First-principles data

An Al substitutional on Si (AlSi) in α-quartz SiO₂ (charge -1, atom: O with 1 Si at 1.58 Å and 1 Al at 1.73 Å, 1.7 Å from the defect) was studied in HSE06 ΔSCF on r2SCAN geometries (remark: such values missed their lab check; r2SCAN's shift here is over 100% off that measured for like bonds), where its ΔE_B(O 1s) relative to the perfect crystal equals -2.35 eV.
An O atom (of a hydroxyl; neighbours Zn at 1.98 Å (which has 4 O), In at 2.15 Å (5 O), In at 2.49 Å (6 O); H at 1.020 Å; 1.02 Å from the defect) at interstitial H (charge +1; as a hydroxyl; nearest metals Zn at 2.3 Å, Ga at 2.5 Å, In at 2.6 Å, Zn at 2.8 Å and In at 2.9 Å) in low-density amorphous InGaZnO₄ (5.53 g/cm³) was studied in HSE06 ΔSCF on r2SCAN geometries (remark: a learned potential made the glass; without the cell's charged background, about 0.2 eV higher per unit of positive charge), where its ΔE_B(O 1s) with respect to the pristine-film O average equals 1.30 eV.